Simulation summary

- (110) Zr4VCN4 surface (No. 107), 4.5 Å thick film: r²SCAN+rVV10 (remark: doubtful: it includes the strain energy of another functional's geometry) surface formation energy 1.8 J/m2